Calculated properties

intermetallic Be12Mo in I4/mmm, neutral Mo-on-Be antisite (Mo_Be) (12-fold site), 52-atom supercell | r²SCAN | density of states N(E) averaged over approximately E_F ± 0.4 eV 0.205 states/eV per atom
Cu3Al in Pmmn, Ge substituting for Cu (site 1 of 2), 1 in 24 | HSE | density of states N(E) averaged over approximately E_F ± 0.4 eV 0.236 states/eV per atom
KCl2 in C2/m, (010) surface, 6.5 Å film | HSE | E_vac − E_VBM 6.5 eV
intermetallic Cu2Ru10Ir15Co9 in P31m, pair in the middle configuration | HSE | density of states N(E) averaged over approximately E_F ± 0.4 eV 0.662 states/eV per atom | degree of spin polarisation around E_F 7.47 % | total spin moment per cell 19.38 μB | largest atomic spin magnetic moment 2.279 μB
CsHO in Pnma, Rb-on-Cs substitution (Rb_Cs), substitution level 1/16 | HSE | lattice parameter along the a axis 4.498 Å | b-axis length 4.387 Å | length of lattice vector c 11.69 Å | average distance from the dopant site to its 11 nearest neighbors 3.137 Å | lattice volume change on a per-atom basis -0.842 %
Cu4MnTeSe3 in Cm | HSE | largest atomic spin magnetic moment 4.157 μB
intermetallic ZrAuGa in F-43m | GGA-PBEsol | V/N 20 A^3/atom
Ag2TeCl6 in R-3, two-dimensional crystal, 1 ML | rev-vdW-DF2 | electron affinity 4.7 eV